Q: What does WC give for WC-type ruthenium monoboride (+2.4% biaxial strain in the (11-20) plane)?
A: The density of states within about 0.2 eV of the Fermi level is 0.287 states/eV per atom and the mean Fermi velocity is 6.357 10⁵ m/s.